First-principles data

According to ωB97M-V//ωB97X-D3(BJ), the gas-phase ligand exchange WCl6 + SiH2Cl2 → WHCl5 + SiHCl3 has a ratio of the Eckart tunneling-corrected to the uncorrected rate constant for the highest TS at 100 °C of 1, a ratio of the Eckart tunneling-corrected to the uncorrected rate constant for the highest TS at 200 °C of 1, a ratio of the Eckart tunneling-corrected to the uncorrected rate constant for the highest TS at 300 °C of 1 and a ratio of the Eckart tunneling-corrected to the uncorrected rate constant for the highest TS at 400 °C of 1.

At the ωB97M-V//ωB97X-D3(BJ) level, the gas-phase abstraction Ir(EtCp)(cod) + OH → Ir(cyclo[CH2CH2CHCHCH2CHCHCH])(EtCp) + H2O (cod: 1,5-cyclooctadiene) shows a ratio of the Eckart tunneling-corrected to the uncorrected rate constant for the highest TS at 100 °C of 1, a ratio of the Eckart tunneling-corrected to the uncorrected rate constant for the highest TS at 200 °C of 1, a ratio of the Eckart tunneling-corrected to the uncorrected rate constant for the highest TS at 300 °C of 1 and a ratio of the Eckart tunneling-corrected to the uncorrected rate constant for the highest TS at 400 °C of 1.

According to ωB97M-V//ωB97X-D3(BJ), the homogeneous gas reaction in which NbCl5 and AlH(CH3)2 swap ligands to yield NbHCl4 and Al(CH3)2Cl has a ratio of the Eckart tunneling-corrected to the uncorrected rate constant for the highest TS at 100 °C of 1, a ratio of the Eckart tunneling-corrected to the uncorrected rate constant for the highest TS at 200 °C of 1, a ratio of the Eckart tunneling-corrected to the uncorrected rate constant for the highest TS at 300 °C of 1 and a ratio of the Eckart tunneling-corrected to the uncorrected rate constant for the highest TS at 400 °C of 1.

At the ωB97M-V//ωB97X-D3(BJ) level, the gas-phase ligand exchange via proton transfer TaCl5 + CH3CH(CH3)OH → Ta(CH3CH(CH3)O)Cl4 + HCl shows a ratio of the Eckart tunneling-corrected to the uncorrected rate constant for the highest TS at 100 °C of 1, a ratio of the Eckart tunneling-corrected to the uncorrected rate constant for the highest TS at 200 °C of 1, a ratio of the Eckart tunneling-corrected to the uncorrected rate constant for the highest TS at 300 °C of 1 and a ratio of the Eckart tunneling-corrected to the uncorrected rate constant for the highest TS at 400 °C of 1.